Relaxed structures from a DFT study of Ni at the (21-31) twin boundary in hcp Ru

They can include metastable forms and reference structures, such as a clean host or a free molecule. Learned potentials proposed many of the starting structures, and made any amorphous part.

A periodic cell (NiRu167), relaxed in r2SCAN with the first 24 atoms held:
168
Lattice="8.6692 6.1701 0 -6.474 6.1701 0 0 0 24.8674" pbc="T T T"
Ru -2.416 6.273 0.571
Ru 2.632 6.273 0.571
Ru 7.68 6.273 0.571
Ru -1.919 2.56 0.914
Ru 3.129 2.56 0.914
Ru 1.702 8.73 0.914
Ru -0.534 4.715 1.592
Ru 4.514 4.715 1.592
Ru 3.087 10.885 1.592
Ru 0.551 2.303 1.689
Ru -0.875 8.473 1.689
Ru 4.173 8.473 1.689
Ru -2.361 2.955 23.524
Ru 2.687 2.955 23.524
Ru -3.431 5.287 23.465
Ru 1.617 5.287 23.465
Ru 6.665 5.287 23.465
Ru 1.261 9.125 23.524
Ru 0.234 3.251 24.295
Ru -1.192 9.421 24.295
Ru 3.856 9.421 24.295
Ru -5.105 6.892 24.648
Ru -0.057 6.892 24.648
Ru 4.99 6.892 24.648
Ru -3.016 4.414 2.407
Ru 2.032 4.412 2.405
Ru 0.605 10.582 2.406
Ru -4.116 6.794 2.515
Ru 0.933 6.794 2.518
Ru 5.98 6.794 2.516
Ru -0.161 0.364 3.266
Ru -1.587 6.533 3.265
Ru 3.462 6.534 3.267
Ru -1.245 2.759 3.48
Ru 3.804 2.759 3.481
Ru 2.378 8.929 3.483
Ru 1.274 2.466 4.168
Ru -0.151 8.638 4.165
Ru 4.897 8.636 4.164
Ru -4.862 4.869 4.265
Ru 0.184 4.87 4.263
Ru 5.234 4.872 4.265
Ru -2.338 4.58 5.004
Ru 2.707 4.582 4.997
Ru 1.282 10.752 5
Ru -3.406 6.979 5.146
Ru 1.642 6.979 5.144
Ru 6.689 6.979 5.144
Ru 0.544 0.518 5.864
Ru -0.886 6.689 5.863
Ru 4.162 6.688 5.871
Ru -0.531 2.94 6.04
Ru -1.961 9.111 6.027
Ru 3.089 9.111 6.027
Ru 1.995 2.63 6.744
Ru 0.571 8.796 6.744
Ru 5.617 8.798 6.743
Ru 5.961 5.046 6.891
Ru -4.135 5.05 6.893
Ru 0.915 5.05 6.89
Ru -1.612 4.766 7.644
Ru 3.442 4.759 7.633
Ru 2.015 10.932 7.64
Ru 2.379 7.143 7.784
Ru -2.663 7.159 7.771
Ru 7.434 7.154 7.766
Ru -5.196 6.865 8.491
Ru -0.156 6.868 8.481
Ru 4.902 6.864 8.492
Ru 0.193 3.106 8.61
Ru -1.24 9.279 8.601
Ru 3.813 9.282 8.61
Ru -2.309 2.814 9.28
Ru 2.733 2.818 9.303
Ru 1.309 8.989 9.293
Ru 1.6 5.209 9.507
Ru -3.441 5.205 9.556
Ru 6.656 5.204 9.552
Ru -0.91 4.906 10.293
Ru 4.105 4.908 10.274
Ru 2.699 11.071 10.277
Ru -0.537 1.124 10.362
Ru -1.973 7.301 10.378
Ru 3.087 7.296 10.377
Ni 0.912 3.237 11.007
Ru -4.481 7.099 11.043
Ru 0.577 7.066 11.024
Ru 5.629 7.071 11.048
Ru -0.509 9.398 11.091
Ru 4.57 9.396 11.1
Ru -1.615 2.957 11.828
Ru 3.314 2.945 11.869
Ru 1.95 9.098 11.861
Ru 2.214 5.424 12.212
Ru -2.816 5.472 12.224
Ru 7.296 5.453 12.219
Ru -5.485 6.045 13.006
Ru -0.429 6.028 12.999
Ru 4.596 6.049 13.001
Ru 0.547 3.561 13.304
Ru -0.932 9.758 13.344
Ru 4.123 9.765 13.35
Ru -0.89 1.444 14.007
Ru -2.31 7.613 14.013
Ru 2.732 7.617 14.018
Ru -1.955 3.853 14.094
Ru 3.088 3.867 14.124
Ru 1.648 10.03 14.121
Ru 1.597 1.741 14.828
Ru 0.168 7.914 14.828
Ru 5.217 7.919 14.833
Ru -3.777 5.535 14.939
Ru 1.266 5.52 14.921
Ru 6.313 5.538 14.936
Ru -1.26 5.798 15.68
Ru 3.786 5.807 15.69
Ru 2.361 11.974 15.686
Ru -0.167 3.404 15.878
Ru -1.599 9.578 15.914
Ru 3.444 9.579 15.91
Ru -2.691 3.701 16.583
Ru 2.354 3.7 16.589
Ru 0.923 9.873 16.591
Ru -3.032 7.466 16.681
Ru 2.013 7.465 16.684
Ru 7.062 7.468 16.685
Ru 0.917 1.592 17.421
Ru -0.507 7.755 17.423
Ru 4.539 7.76 17.424
Ru -4.49 5.362 17.567
Ru 0.556 5.358 17.564
Ru 5.605 5.364 17.569
Ru -1.966 5.653 18.284
Ru 3.079 5.654 18.288
Ru 1.654 11.825 18.287
Ru -0.889 3.235 18.45
Ru 4.159 3.232 18.454
Ru 2.732 9.404 18.453
Ru -3.42 3.547 19.162
Ru 1.626 3.546 19.165
Ru 0.201 9.716 19.166
Ru -3.763 7.299 19.312
Ru 1.284 7.298 19.311
Ru 6.333 7.3 19.311
Ru 0.184 1.414 20.063
Ru -1.242 7.584 20.064
Ru 3.805 7.585 20.065
Ru -5.236 5.192 20.191
Ru -0.188 5.192 20.189
Ru 4.859 5.192 20.191
Ru -2.703 5.488 20.91
Ru 2.344 5.488 20.91
Ru 7.391 5.488 20.909
Ru -1.616 3.071 21.028
Ru 3.431 3.071 21.03
Ru 2.005 9.241 21.03
Ru 0.882 3.368 21.715
Ru -0.544 9.538 21.716
Ru 4.504 9.538 21.715
Ru -4.457 7.159 21.965
Ru 0.591 7.158 21.966
Ru 5.639 7.159 21.967
Ru -0.499 1.275 22.695
Ru -1.925 7.445 22.695
Ru 3.123 7.445 22.696
Ru -0.887 5.058 22.794
Ru 4.16 5.058 22.794
Ru 2.734 11.228 22.793

A periodic cell (NiRu167), relaxed in r2SCAN with the first 24 atoms held:
168
Lattice="8.6692 6.1701 0 -6.474 6.1701 0 0 0 24.8674" pbc="T T T"
Ru -2.416 6.273 0.571
Ru 2.632 6.273 0.571
Ru 7.68 6.273 0.571
Ru -1.919 2.56 0.914
Ru 3.129 2.56 0.914
Ru 1.702 8.73 0.914
Ru -0.534 4.715 1.592
Ru 4.514 4.715 1.592
Ru 3.087 10.885 1.592
Ru 0.551 2.303 1.689
Ru -0.875 8.473 1.689
Ru 4.173 8.473 1.689
Ru -2.361 2.955 23.524
Ru 2.687 2.955 23.524
Ru -3.431 5.287 23.465
Ru 1.617 5.287 23.465
Ru 6.665 5.287 23.465
Ru 1.261 9.125 23.524
Ru 0.234 3.251 24.295
Ru -1.192 9.421 24.295
Ru 3.856 9.421 24.295
Ru -5.105 6.892 24.648
Ru -0.057 6.892 24.648
Ru 4.99 6.892 24.648
Ru -3.013 4.411 2.408
Ru 2.034 4.411 2.409
Ru 0.608 10.581 2.408
Ru -4.112 6.793 2.517
Ru 0.936 6.794 2.517
Ru 5.984 6.793 2.517
Ru -0.155 0.361 3.268
Ru -1.581 6.531 3.268
Ru 3.467 6.53 3.268
Ru -1.237 2.758 3.484
Ru 3.809 2.757 3.483
Ru 2.383 8.927 3.483
Ru 1.283 2.464 4.168
Ru -0.144 8.633 4.167
Ru 4.905 8.633 4.166
Ru -4.855 4.868 4.266
Ru 0.193 4.868 4.269
Ru 5.24 4.867 4.267
Ru -2.331 4.578 5.003
Ru 2.717 4.577 5.003
Ru 1.29 10.748 5.003
Ru -3.397 6.975 5.147
Ru 1.651 6.974 5.148
Ru 6.7 6.975 5.147
Ru 0.554 0.515 5.867
Ru -0.874 6.684 5.868
Ru 4.175 6.683 5.867
Ru -0.521 2.934 6.035
Ru -1.949 9.105 6.032
Ru 3.1 9.104 6.03
Ru 2.005 2.622 6.75
Ru 0.581 8.792 6.744
Ru 5.632 8.793 6.747
Ru -4.12 5.044 6.891
Ru 0.926 5.043 6.893
Ru 5.973 5.043 6.892
Ru -1.594 4.756 7.643
Ru 3.449 4.756 7.646
Ru 2.028 10.927 7.642
Ru 2.4 7.148 7.771
Ru -2.648 7.153 7.774
Ru 7.449 7.152 7.772
Ru -5.182 6.86 8.495
Ru -0.13 6.856 8.495
Ru 4.918 6.859 8.491
Ru 0.212 3.107 8.641
Ru -1.223 9.276 8.614
Ru 3.831 9.274 8.612
Ru -2.287 2.809 9.296
Ru 2.749 2.812 9.304
Ru 1.337 8.974 9.287
Ru -3.425 5.188 9.541
Ru 6.675 5.188 9.546
Ru 1.621 5.177 9.562
Ru -0.911 4.908 10.277
Ru 4.142 4.902 10.273
Ru 2.715 11.072 10.273
Ru -0.52 1.115 10.38
Ru -1.946 7.287 10.374
Ru 3.106 7.281 10.377
Ru -4.46 7.078 11.044
Ru 0.593 7.061 11.044
Ru 5.653 7.072 11.043
Ru -0.465 9.392 11.101
Ru 4.59 9.398 11.101
Ru 0.952 3.245 11.162
Ru -1.602 2.948 11.889
Ru 3.416 2.931 11.851
Ru 1.99 9.095 11.854
Ru 7.298 5.442 12.212
Ru -2.816 5.45 12.215
Ru 2.233 5.452 12.216
Ru -0.453 6.022 12.996
Ru -5.496 6.055 13.002
Ru 4.599 6.074 12.989
Ru -0.958 9.802 13.349
Ni 0.47 3.653 13.438
Ru 4.097 9.78 13.355
Ru -0.895 1.46 14.017
Ru -2.315 7.62 14.003
Ru 2.719 7.618 14.018
Ru 3.02 3.847 14.104
Ru -1.996 3.874 14.1
Ru 1.626 10.03 14.115
Ru 1.588 1.762 14.799
Ru 0.15 7.928 14.821
Ru 5.196 7.935 14.836
Ru -3.798 5.552 14.947
Ru 6.312 5.573 14.929
Ru 1.247 5.546 14.954
Ru -1.276 5.805 15.685
Ru 3.778 5.803 15.678
Ru 2.348 11.972 15.693
Ru -0.186 3.413 15.882
Ru -1.63 9.58 15.894
Ru 3.427 9.583 15.91
Ru -2.711 3.708 16.585
Ru 2.334 3.711 16.596
Ru 0.905 9.879 16.585
Ru -3.05 7.475 16.675
Ru 1.998 7.464 16.673
Ru 7.051 7.476 16.681
Ru 0.904 1.595 17.411
Ru -0.527 7.767 17.416
Ru 4.522 7.763 17.423
Ru -4.506 5.368 17.566
Ru 0.541 5.368 17.564
Ru 5.589 5.37 17.563
Ru -1.98 5.662 18.285
Ru 3.069 5.657 18.282
Ru 1.641 11.83 18.286
Ru -0.899 3.242 18.441
Ru 4.147 3.241 18.451
Ru 2.72 9.411 18.455
Ru -3.429 3.552 19.162
Ru 1.616 3.553 19.161
Ru 0.19 9.721 19.162
Ru -3.774 7.304 19.309
Ru 1.274 7.304 19.309
Ru 6.322 7.304 19.309
Ru 0.175 1.421 20.059
Ru -1.252 7.589 20.061
Ru 3.796 7.589 20.064
Ru -5.244 5.196 20.19
Ru -0.197 5.195 20.19
Ru 4.852 5.196 20.188
Ru -2.711 5.49 20.908
Ru 2.337 5.491 20.908
Ru 7.384 5.491 20.908
Ru -1.623 3.074 21.028
Ru 3.425 3.074 21.028
Ru 1.997 9.243 21.027
Ru 0.877 3.369 21.714
Ru -0.549 9.541 21.714
Ru 4.498 9.54 21.715
Ru -4.461 7.161 21.964
Ru 0.587 7.161 21.964
Ru 5.634 7.161 21.965
Ru -0.501 1.277 22.692
Ru -1.928 7.447 22.695
Ru 3.119 7.446 22.694
Ru -0.89 5.06 22.792
Ru 4.158 5.06 22.792
Ru 2.731 11.23 22.793

A periodic cell (NiRu167), relaxed in r2SCAN with the first 24 atoms held:
168
Lattice="8.6692 6.1701 0 -6.474 6.1701 0 0 0 24.8674" pbc="T T T"
Ru -2.416 6.273 0.571
Ru 2.632 6.273 0.571
Ru 7.68 6.273 0.571
Ru -1.919 2.56 0.914
Ru 3.129 2.56 0.914
Ru 1.702 8.73 0.914
Ru -0.534 4.715 1.592
Ru 4.514 4.715 1.592
Ru 3.087 10.885 1.592
Ru 0.551 2.303 1.689
Ru -0.875 8.473 1.689
Ru 4.173 8.473 1.689
Ru -2.361 2.955 23.524
Ru 2.687 2.955 23.524
Ru -3.431 5.287 23.465
Ru 1.617 5.287 23.465
Ru 6.665 5.287 23.465
Ru 1.261 9.125 23.524
Ru 0.234 3.251 24.295
Ru -1.192 9.421 24.295
Ru 3.856 9.421 24.295
Ru -5.105 6.892 24.648
Ru -0.057 6.892 24.648
Ru 4.99 6.892 24.648
Ru -3.012 4.411 2.407
Ru 2.036 4.412 2.408
Ru 0.61 10.581 2.407
Ru -4.11 6.794 2.517
Ru 0.938 6.793 2.516
Ru 5.986 6.793 2.517
Ru -0.152 0.361 3.267
Ru -1.579 6.531 3.268
Ru 3.469 6.531 3.268
Ru -1.236 2.757 3.483
Ru 3.812 2.758 3.484
Ru 2.386 8.928 3.483
Ru 1.286 2.464 4.165
Ru -0.141 8.634 4.165
Ru 4.907 8.633 4.166
Ru -4.851 4.869 4.265
Ru 0.196 4.868 4.265
Ru 5.244 4.868 4.266
Ru -2.326 4.578 5.001
Ru 2.72 4.578 5.002
Ru 1.296 10.749 5.002
Ru -3.392 6.978 5.149
Ru 1.655 6.975 5.146
Ru 6.703 6.976 5.145
Ru 0.559 0.516 5.868
Ru -0.869 6.685 5.867
Ru 4.18 6.684 5.867
Ru -0.514 2.936 6.034
Ru -1.942 9.105 6.031
Ru 3.104 9.105 6.03
Ru 0.587 8.793 6.742
Ru 5.635 8.793 6.74
Ru 2.017 2.626 6.756
Ru -4.115 5.044 6.89
Ru 0.932 5.045 6.892
Ru 5.982 5.042 6.891
Ru -1.588 4.759 7.643
Ru 3.461 4.755 7.64
Ru 2.034 10.93 7.641
Ru 7.452 7.15 7.767
Ru -2.642 7.153 7.777
Ru 2.4 7.153 7.772
Ru 4.92 6.847 8.499
Ru -5.17 6.859 8.492
Ru -0.13 6.857 8.494
Ru 0.219 3.107 8.622
Ru -1.211 9.275 8.609
Ru 3.838 9.276 8.611
Ru -2.279 2.808 9.287
Ru 2.776 2.811 9.307
Ru 1.341 8.978 9.293
Ru -3.416 5.187 9.54
Ru 1.631 5.19 9.54
Ru 6.685 5.19 9.55
Ru -0.9 4.904 10.272
Ru 4.144 4.91 10.259
Ru 2.729 11.089 10.275
Ru -0.509 1.121 10.366
Ru -1.933 7.301 10.391
Ru 3.109 7.292 10.373
Ru 0.608 7.067 11.046
Ru 5.654 7.066 11.04
Ru 0.992 3.236 11.115
Ru -4.435 7.075 11.052
Ru -0.471 9.388 11.106
Ru 4.59 9.396 11.099
Ni 3.448 2.952 11.807
Ru 1.998 9.112 11.848
Ru -1.621 2.93 11.851
Ru -2.796 5.435 12.209
Ru 2.257 5.448 12.21
Ru 7.32 5.467 12.216
Ru -5.481 6.073 13.002
Ru -0.452 6.07 12.989
Ru 4.601 6.071 12.991
Ru 0.464 3.618 13.35
Ru -0.964 9.78 13.318
Ru 4.091 9.781 13.355
Ru -0.906 1.453 14.02
Ru -2.356 7.616 13.991
Ru 2.709 7.619 14.017
Ru 3.052 3.841 14.067
Ru -2.01 3.857 14.117
Ru 1.612 10.03 14.113
Ru 1.573 1.761 14.83
Ru 0.133 7.929 14.824
Ru 5.19 7.927 14.834
Ru 1.242 5.546 14.936
Ru 6.29 5.547 14.937
Ru -3.807 5.545 14.953
Ru -1.294 5.814 15.678
Ru 3.758 5.793 15.675
Ru 2.335 11.974 15.691
Ru -0.201 3.416 15.909
Ru -1.629 9.583 15.896
Ru 3.417 9.583 15.908
Ru -2.72 3.706 16.596
Ru 2.332 3.712 16.573
Ru 0.899 9.877 16.59
Ru -3.052 7.476 16.679
Ru 1.993 7.472 16.68
Ru 7.041 7.473 16.686
Ru 0.899 1.596 17.422
Ru -0.531 7.767 17.417
Ru 4.516 7.76 17.419
Ru -4.513 5.368 17.568
Ru 0.536 5.368 17.561
Ru 5.58 5.367 17.562
Ru -1.984 5.66 18.286
Ru 3.061 5.658 18.282
Ru 1.635 11.828 18.287
Ru 4.14 3.239 18.446
Ru -0.906 3.239 18.453
Ru 2.715 9.408 18.453
Ru -3.437 3.55 19.165
Ru 1.613 3.551 19.16
Ru 0.185 9.72 19.163
Ru -3.779 7.304 19.311
Ru 1.269 7.303 19.311
Ru 6.316 7.302 19.312
Ru 0.172 1.418 20.064
Ru -1.255 7.588 20.063
Ru 3.792 7.587 20.064
Ru -5.248 5.195 20.192
Ru -0.2 5.195 20.19
Ru 4.847 5.195 20.189
Ru -2.714 5.49 20.909
Ru 2.333 5.49 20.907
Ru 7.381 5.49 20.909
Ru -1.626 3.073 21.029
Ru 3.422 3.074 21.027
Ru 1.995 9.244 21.028
Ru 0.875 3.37 21.714
Ru -0.552 9.54 21.715
Ru 4.496 9.54 21.716
Ru -4.463 7.161 21.966
Ru 0.585 7.16 21.965
Ru 5.632 7.16 21.966
Ru -0.504 1.276 22.695
Ru -1.93 7.447 22.693
Ru 3.117 7.446 22.694
Ru -0.891 5.06 22.793
Ru 4.157 5.059 22.792
Ru 2.73 11.229 22.794

A periodic cell (NiRu167), relaxed in r2SCAN with the first 24 atoms held:
168
Lattice="8.6692 6.1701 0 -6.474 6.1701 0 0 0 24.8674" pbc="T T T"
Ru -2.416 6.273 0.571
Ru 2.632 6.273 0.571
Ru 7.68 6.273 0.571
Ru -1.919 2.56 0.914
Ru 3.129 2.56 0.914
Ru 1.702 8.73 0.914
Ru -0.534 4.715 1.592
Ru 4.514 4.715 1.592
Ru 3.087 10.885 1.592
Ru 0.551 2.303 1.689
Ru -0.875 8.473 1.689
Ru 4.173 8.473 1.689
Ru -2.361 2.955 23.524
Ru 2.687 2.955 23.524
Ru -3.431 5.287 23.465
Ru 1.617 5.287 23.465
Ru 6.665 5.287 23.465
Ru 1.261 9.125 23.524
Ru 0.234 3.251 24.295
Ru -1.192 9.421 24.295
Ru 3.856 9.421 24.295
Ru -5.105 6.892 24.648
Ru -0.057 6.892 24.648
Ru 4.99 6.892 24.648
Ru -3.015 4.41 2.406
Ru 2.032 4.409 2.405
Ru 0.607 10.581 2.406
Ru -4.114 6.795 2.518
Ru 0.934 6.792 2.516
Ru 5.98 6.793 2.515
Ru -0.159 0.36 3.265
Ru -1.584 6.531 3.263
Ru 3.464 6.531 3.267
Ru -1.239 2.756 3.484
Ru 3.805 2.755 3.48
Ru 2.379 8.925 3.482
Ru 1.281 2.465 4.178
Ru -0.151 8.633 4.165
Ru 4.899 8.633 4.162
Ru -4.86 4.865 4.261
Ru 0.188 4.868 4.263
Ru 5.235 4.865 4.262
Ru -2.338 4.577 5.001
Ru 2.714 4.575 4.998
Ru 1.285 10.747 4.999
Ru -3.404 6.973 5.143
Ru 1.64 6.976 5.144
Ru 6.689 6.97 5.14
Ru 0.547 0.512 5.862
Ru -0.882 6.68 5.866
Ru 4.163 6.667 5.872
Ru -0.53 2.932 6.027
Ru -1.958 9.103 6.029
Ru 3.092 9.101 6.028
Ru 2.003 2.619 6.75
Ru 0.57 8.791 6.741
Ru 5.624 8.791 6.737
Ru -4.128 5.042 6.885
Ru 0.919 5.035 6.884
Ru 5.971 5.038 6.889
Ru 3.436 4.748 7.642
Ru -1.604 4.755 7.632
Ru 2.027 10.941 7.643
Ru 2.39 7.148 7.764
Ru -2.65 7.153 7.778
Ru 7.437 7.151 7.76
Ru -5.19 6.861 8.48
Ru -0.141 6.852 8.479
Ru 4.907 6.852 8.479
Ru 0.197 3.115 8.619
Ru -1.233 9.251 8.6
Ru 3.822 9.274 8.602
Ru -2.297 2.804 9.282
Ni 2.747 2.807 9.26
Ru 1.323 8.975 9.278
Ru -3.438 5.189 9.537
Ru 1.611 5.175 9.547
Ru 6.658 5.185 9.532
Ru -0.923 4.908 10.276
Ru 4.127 4.893 10.258
Ru -1.954 7.291 10.336
Ru 2.7 11.068 10.272
Ru -0.537 1.111 10.36
Ru 3.086 7.291 10.363
Ru 5.621 7.047 11.025
Ru -4.455 7.099 11.014
Ru 0.578 7.053 11.025
Ru 0.967 3.218 11.073
Ru -0.48 9.392 11.083
Ru 4.568 9.389 11.09
Ru 3.391 2.94 11.807
Ru -1.642 2.924 11.851
Ru 1.963 9.094 11.859
Ru -2.801 5.462 12.214
Ru 2.253 5.458 12.21
Ru 7.301 5.455 12.212
Ru -5.475 6.071 12.979
Ru -0.438 6.069 13.001
Ru 4.612 6.061 13.006
Ru 0.485 3.622 13.334
Ru -0.923 9.776 13.341
Ru 4.118 9.786 13.345
Ru -0.886 1.457 14.015
Ru -2.318 7.627 14.014
Ru 2.735 7.63 14.024
Ru -1.984 3.868 14.114
Ru 3.072 3.858 14.098
Ru 1.646 10.041 14.118
Ru 1.589 1.764 14.827
Ru 0.165 7.931 14.832
Ru 5.214 7.93 14.832
Ru 1.265 5.547 14.936
Ru -3.787 5.554 14.939
Ru 6.313 5.55 14.944
Ru -1.269 5.814 15.688
Ru 3.779 5.808 15.686
Ru 2.355 11.983 15.69
Ru -0.182 3.417 15.903
Ru -1.61 9.587 15.903
Ru 3.441 9.588 15.908
Ru -2.701 3.713 16.591
Ru 2.345 3.712 16.586
Ru 0.919 9.882 16.591
Ru -3.038 7.477 16.686
Ru 2.011 7.476 16.688
Ru 7.058 7.477 16.688
Ru 0.913 1.598 17.423
Ru -0.514 7.769 17.423
Ru 4.535 7.766 17.423
Ru -4.497 5.372 17.57
Ru 0.552 5.371 17.567
Ru 5.598 5.371 17.568
Ru -1.971 5.662 18.287
Ru 3.076 5.661 18.287
Ru 1.65 11.832 18.288
Ru -0.893 3.242 18.454
Ru 4.154 3.242 18.452
Ru 2.729 9.411 18.453
Ru -3.425 3.553 19.166
Ru 1.624 3.554 19.163
Ru 0.197 9.723 19.165
Ru -3.767 7.306 19.313
Ru 1.281 7.305 19.313
Ru 6.329 7.305 19.313
Ru 0.181 1.42 20.064
Ru -1.245 7.59 20.065
Ru 3.802 7.59 20.065
Ru -5.239 5.197 20.192
Ru -0.191 5.197 20.192
Ru 4.857 5.197 20.192
Ru -2.706 5.492 20.91
Ru 2.341 5.492 20.91
Ru 7.389 5.492 20.91
Ru -1.619 3.075 21.03
Ru 3.429 3.075 21.03
Ru 2.003 9.245 21.031
Ru 0.881 3.371 21.715
Ru -0.546 9.541 21.716
Ru 4.502 9.541 21.715
Ru -4.458 7.162 21.966
Ru 0.59 7.161 21.967
Ru 5.638 7.161 21.967
Ru -0.5 1.277 22.695
Ru -1.926 7.447 22.695
Ru 3.121 7.447 22.695
Ru -0.889 5.06 22.794
Ru 4.159 5.06 22.794
Ru 2.733 11.23 22.794

A periodic cell (NiRu167), relaxed in r2SCAN with the first 24 atoms held:
168
Lattice="8.6692 6.1701 0 -6.474 6.1701 0 0 0 24.8674" pbc="T T T"
Ru -2.416 6.273 0.571
Ru 2.632 6.273 0.571
Ru 7.68 6.273 0.571
Ru -1.919 2.56 0.914
Ru 3.129 2.56 0.914
Ru 1.702 8.73 0.914
Ru -0.534 4.715 1.592
Ru 4.514 4.715 1.592
Ru 3.087 10.885 1.592
Ru 0.551 2.303 1.689
Ru -0.875 8.473 1.689
Ru 4.173 8.473 1.689
Ru -2.361 2.955 23.524
Ru 2.687 2.955 23.524
Ru -3.431 5.287 23.465
Ru 1.617 5.287 23.465
Ru 6.665 5.287 23.465
Ru 1.261 9.125 23.524
Ru 0.234 3.251 24.295
Ru -1.192 9.421 24.295
Ru 3.856 9.421 24.295
Ru -5.105 6.892 24.648
Ru -0.057 6.892 24.648
Ru 4.99 6.892 24.648
Ru -3.016 4.41 2.406
Ru 2.033 4.41 2.407
Ru 0.605 10.58 2.407
Ru -4.115 6.792 2.517
Ru 0.933 6.792 2.516
Ru 5.981 6.792 2.517
Ru -0.159 0.359 3.265
Ru -1.586 6.53 3.266
Ru 3.462 6.529 3.267
Ru -1.243 2.755 3.482
Ru 3.805 2.755 3.483
Ru 2.378 8.925 3.482
Ru 1.277 2.461 4.167
Ru -0.15 8.631 4.167
Ru 4.897 8.631 4.166
Ru -4.862 4.865 4.264
Ru 0.186 4.865 4.263
Ru 5.233 4.865 4.266
Ru -2.339 4.575 5
Ru 2.709 4.575 5.004
Ru 1.282 10.745 5.001
Ru -3.404 6.972 5.146
Ru 1.644 6.972 5.146
Ru 6.69 6.971 5.144
Ru 0.544 0.509 5.865
Ru -0.882 6.68 5.867
Ru 4.165 6.68 5.867
Ru -0.532 2.931 6.028
Ru -1.958 9.101 6.032
Ru 3.088 9.101 6.03
Ru 1.999 2.619 6.744
Ru 0.57 8.789 6.745
Ru 5.619 8.787 6.742
Ru -4.134 5.038 6.889
Ru 0.916 5.038 6.894
Ru 5.962 5.037 6.892
Ru -1.61 4.756 7.638
Ru 3.44 4.751 7.645
Ru 2.012 10.922 7.643
Ru -2.663 7.149 7.776
Ru 2.385 7.145 7.77
Ru 7.432 7.144 7.768
Ru -5.196 6.85 8.485
Ru 4.901 6.848 8.494
Ru -0.15 6.853 8.492
Ru 0.193 3.099 8.601
Ru -1.234 9.27 8.616
Ru 3.812 9.267 8.61
Ru -2.305 2.804 9.292
Ru 2.747 2.803 9.316
Ru 1.314 8.968 9.299
Ru -3.443 5.184 9.537
Ru 1.606 5.182 9.539
Ru 6.648 5.176 9.554
Ru -0.927 4.907 10.261
Ru 4.116 4.89 10.293
Ru 2.694 11.065 10.272
Ru -0.538 1.108 10.362
Ru -1.967 7.295 10.387
Ru 3.087 7.279 10.377
Ru -4.473 7.053 11.037
Ru 0.588 7.055 11.04
Ru 5.63 7.064 11.041
Ru 0.92 3.221 11.086
Ru -0.506 9.378 11.126
Ru 4.563 9.394 11.096
Ru -1.638 2.926 11.866
Ru 3.334 2.927 11.931
Ru 1.963 9.092 11.863
Ru -2.796 5.446 12.215
Ru 7.296 5.458 12.219
Ru 2.238 5.433 12.255
Ru -5.488 6.062 13
Ru -0.435 6.062 13.012
Ru 4.582 6.06 12.987
Ru 0.53 3.608 13.357
Ru -0.968 9.824 13.367
Ru 4.119 9.784 13.351
Ru -0.885 1.457 14.027
Ru 2.728 7.633 14.031
Ru -2.308 7.655 14.016
Ru -1.963 3.872 14.118
Ru 1.636 10.041 14.116
Ni 3.073 3.888 14.162
Ru 1.602 1.765 14.832
Ru 0.168 7.929 14.833
Ru 5.216 7.932 14.827
Ru 1.271 5.546 14.934
Ru -3.774 5.551 14.938
Ru 6.314 5.566 14.943
Ru -1.253 5.811 15.689
Ru 3.784 5.817 15.695
Ru 2.369 11.998 15.681
Ru -0.173 3.419 15.912
Ru -1.6 9.58 15.891
Ru 3.436 9.597 15.906
Ru -2.698 3.716 16.589
Ru 2.354 3.712 16.583
Ru 0.914 9.883 16.591
Ru -3.032 7.481 16.681
Ru 2.01 7.48 16.691
Ru 7.063 7.482 16.686
Ru 0.921 1.601 17.424
Ru -0.507 7.772 17.424
Ru 4.531 7.757 17.407
Ru -4.491 5.374 17.569
Ru 0.553 5.375 17.568
Ru 5.605 5.37 17.572
Ru -1.969 5.666 18.285
Ru 3.084 5.665 18.284
Ru 1.653 11.834 18.286
Ru 2.732 9.412 18.45
Ru -0.891 3.245 18.453
Ru 4.158 3.245 18.451
Ru 1.633 3.556 19.149
Ru -3.422 3.557 19.166
Ru 0.199 9.728 19.166
Ru -3.761 7.307 19.312
Ru 1.282 7.308 19.315
Ru 6.329 7.307 19.308
Ru 0.184 1.422 20.063
Ru -1.243 7.592 20.064
Ru 3.804 7.592 20.064
Ru -5.237 5.199 20.192
Ru -0.187 5.196 20.187
Ru 4.858 5.2 20.193
Ru -2.704 5.491 20.91
Ru 2.343 5.493 20.91
Ru 7.392 5.495 20.909
Ru -1.617 3.075 21.03
Ru 3.43 3.076 21.026
Ru 2.005 9.247 21.03
Ru 0.88 3.372 21.718
Ru -0.545 9.542 21.716
Ru 4.504 9.541 21.714
Ru -4.457 7.163 21.966
Ru 0.591 7.161 21.966
Ru 5.639 7.162 21.966
Ru -0.499 1.278 22.694
Ru -1.925 7.447 22.695
Ru 3.122 7.448 22.693
Ru -0.887 5.062 22.794
Ru 4.16 5.061 22.794
Ru 2.734 11.231 22.793
